Simulation summary

| crystal | symmetry | functional | mean electron effective mass [m_e] |
|---|---|---|---|
| MgSnZn2O4 | Cm | DFT-HSE06 | 0.60 |
| Ba1 I1 Te1 | No. 71 | DFT-r2SCAN | 0.40 |